m-hafnium oxide, Rh$_{\mathrm{i}}$, charge -1, atom: O with 1 Rh at 2.02 Å and 3 Hf at 2.10 to 2.19 Å, 2.0 Å from the defect
functional: r2SCAN meta-GGA
net Bader charge on O in the ground state: -1.21 e
shift in the QTAIM atomic charge of O from its value in the defect-free crystal: 0.08 e

low-density non-crystalline InGaZnO$_{4}$ (mass density 5.53 g/cm³), Ga atom (bonded to 4 O; 3.41 Å from the defect) at interstitial H (charge -1; as a hydroxyl; nearest metals In at 2.6 Å, Ga at 2.6 Å, Ga at 3.1 Å, In at 3.3 Å and Ga at 3.4 Å)
functional: HSE06 on r2SCAN geometries
remark: such values missed their lab check; a learned potential made the glass; metals trap two of the electrons, and in HSE06 such forms are almost never as stable as charge +1
nuclear quadrupole coupling constant C_Q of ⁷¹Ga: 16.4 MHz

orthorhombic nickel monosilicide (NiSi) (#62), magnesium diffusion by exchange with a vacancy, on Si's site, paired with a vacancy of Si, axes b < a < c
functional: r2SCAN meta-GGA
magnesium Bader net charge in the minimum-energy state: 1.60 e
local magnetic moment on Mg in the most stable configuration: 0.0 Bohr magnetons
relaxation volume Ω$_{rel}$ of the lowest-energy state: -2.6 Å3
shortest Mg–Ni interatomic distance in the most stable configuration: 2.44 angstrom
shortest Mg–Si interatomic distance in the most stable configuration: 2.70 angstrom

amorphous indium gallium zinc oxide with an atomic ratio of In:Ga:Zn = 5:1:3, hydroxyl's O at interstitial H (charge -1; with two electrons trapped on metals)
functional: HSE06 ΔSCF on r2SCAN geometries
remark: a learned potential made the glass; without the cell's charged background, about 0.2 eV higher per unit of positive charge; most sites may ionize in a larger cell; some sites aren't minima in HSE06; most sites include a lasting rearrangement of the glass; most sites are probably less stable than at charge +1
average O 1s chemical shift from the mean oxygen binding energy in the defect-free film (16 sites): 1.15 eV
E$_{b}$(O 1s, lowest of 16 sites) − E$_{b}$(O 1s, defect-free film mean): 0.21 eV
highest O 1s core-level shift among 16 sites, relative to the mean O 1s binding energy of the defect-free film: 2.07 eV
relative O 1s binding energy (O mean in the defect-free film set to zero), mean across the 6 sites with 2 In + 1 Zn coordination: 0.98 eV
ΔE$_{B}$(O 1s) relative to the O average in the defect-free film (mean of the 3 sites coordinated to 3 In): 1.02 eV

Ru(0001) with one hcp-bound O atom per four top-layer Ru atoms (2×2 periodicity), surface Ru atom (bonded to H and 9 Ru, and to N and Si of the adsorbate; 1.1 Å below the adsorbate-free surface's top heavy atom; one of 2 alike) beside reacted trisilylamine (split into H4NSi3 (on O and Ru) and 5 × H (on Ru)), coverage 0.99 per nm²
functional: r2SCAN ΔSCF on r2SCAN+rVV10 geometries
remark: its lab check passed, but had no case like this; other products may be lower
Ru 3d5/2 binding energy (referenced to the Fermi level, calibrated to one measured line): 279.91 eV
ΔE$_{B}$(Ru 3d5/2) relative to the substrate line: -0.08 eV
initial-state contribution to the Ru 3d5/2 core-level shift relative to the substrate peak: -0.07 eV
Ru 3d5/2 XPS shift due to final-state effects, measured from the substrate's own peak: -0.01 eV

a-InGaZnO (In:Ga:Zn = 3:1:2) with one O atom replaced by N, at an O site originally bonded to Ga at 1.88 Å, Zn at 1.98 Å, In at 2.11 Å, In at 2.27 Å
functional: r2SCAN meta-GGA
remark: a learned potential made the glass; not checked against measurements, and a related check on crystals missed; one site in one model; may include the glass's own relaxation
ε(1-/1+) − E$_{v}$: 0.30 eV

La-substituted wurtzite GaN (16.7% cation-site substitution), (0001) film at +1% biaxial strain, one quasi-random Ga40La8N48 cell
functional: r2SCAN+rVV10
remark: not checked against measurements
static dielectric constant perpendicular to c at fixed strain: 13.04
static dielectric constant parallel to c at constant strain, ε$_{∥}$^S: 14.57

cubic nickel monoaluminide (NiAl) (#221), bound F–vacancy pair, with the vacancy on the Ni site,, F next to 2 Al
functional: r2SCAN meta-GGA
remark: not checked against measurements
vacancy trapping energy of interstitial fluorine neglecting zero-point energy (positive when trapping is favorable): 2.01 eV
binding energy E$_{b}$ between the vacancy and the F interstitial (zero-point vibrations included, positive if binding is favourable): 2.03 eV

reaction Rh(cyclo[CH2CHCHCHCHCH])(EtCp)* → Rh(EtCp)* + cyclo[CH2CHCHCHCHCH]* on Rh(111)
functional: r2SCAN+rVV10//rev-vdW-DF2
remark: the same calculation in rev-vdW-DF2 missed its lab check; an earlier saddle may be higher; the slab's lower magnetic state isn't used
energy barrier for the surface reaction from the adsorbed initial state: 0.67 eV

O_Te in free-standing monolayer 2H-MoTe$_{2}$
functional: HSE06 hybrid DFT
remark: the defect holds the carrier little better than the perfect sheet does; such values missed their lab check
acceptor ionization energy (1-/0): 1.44 eV
E$_{c}$ − ε(1-/0): 0.12 eV
(0/-1) transition level referenced to vacuum: -3.77 eV

wurtzite AlN with Dy on 4.17% of the cation sites, stress-free, one quasi-random Al46Dy2N48 cell, uniform polarization reversal through the layered hexagonal structure
functional: r2SCAN meta-GGA
remark: the same calculation in r2SCAN+rVV10 missed its lab check; real films switch at far lower fields
intrinsic E$_{c}$ from the steepest slope of the path (forward): 31.5 MV/cm
ideal coercive field from the steepest point of the switching energy profile, backward: 31.4 MV/cm

Si at the Σ7 (321)[-111] symmetric tilt grain boundary in bcc Mo, substituting for Mo 2.0 Å from the boundary plane, one solute atom per 0.93 nm²
functional: r2SCAN meta-GGA
remark: this method missed its lab check
solute segregation energy, referenced to a substitutional site in bulk Mo (negative values favour segregation): -0.27 eV

cubic scandium trialuminide (Al$_{3}$Sc) (#221), free-standing (100) nanofilm (thickness 0.61 nm), 3 atomic layers, both faces Al-terminated, with 6 H atoms/nm² adsorbed in an ordered layer on the top face, 300 K, current along [010]
functional: RPBE on rescaled r2SCAN geometries
remark: not checked against measurements
ballistic conductance per unit width at E − E$_{F}$ = -0.2 eV: 5.82 G₀/nm
ballistic conductance per unit width at E − E$_{F}$ = -0.1 eV: 5.60 G₀/nm
ballistic conductance per unit width at E − E$_{F}$ = +0.1 eV: 5.02 G₀/nm
ballistic conductance per unit width at E − E$_{F}$ = +0.2 eV: 4.62 G₀/nm

gaseous PdO(OH)⁺, triplet, cation of: hydroxooxopalladium
functional: r2SCAN-D4//ωB97X-D3(BJ)
remark: the singlet is spin-contaminated, so the true gap may differ much
ΔE$_{elec}$(singlet − triplet): 0.19 eV

gaseous InCl2(OH), name: dichloro(hydroxo)indium
functional: ωB97X-D3(BJ)
zero-point vibrational energy: 0.422 eV
lowest harmonic vibrational wavenumber: 90 cm^-1
highest harmonic frequency: 3887 cm^-1

gaseous Pt(CO)2(PH3), name: dicarbonyl(phosphine)platinum
functional: CCSD(T)//ωB97X-D3(BJ)
remark: not checked against measurements
vertical ionisation energy (VIE): 8.45 eV
adiabatic IE: 7.69 eV
vertical electron affinity: 0.51 eV
adiabatic EA: 0.73 eV
negative-ion vertical detachment energy: 0.80 eV